DFT results

Compound; Space group; Functional; Enthalpy of formation [eV per atom]
FrH2N; P2_1/m; r2SCAN; -0.36
CuO8TmW2; P2/c; r2SCAN; -2.49